Calculated properties

With PBE, we obtain for In2Al3As4Sb (space group No. 160) an elastic constant C33 of 110.1 GPa and an elastic constant C44 of 26.69 GPa.
With PBE+D4, we obtain for Cd5S3Te2 (space group No. 119) an electron effective mass of 0.07 electron masses.
Calculations on a calcium fluoride hydride(110) slab (space group No. 216) (7.7 Å film) with PBEsol yield an electron affinity of 0.92 eV.
Calculations on SnGeO4 (space group No. 65) with B3LYP yield a calculated band gap of 3.41 eV.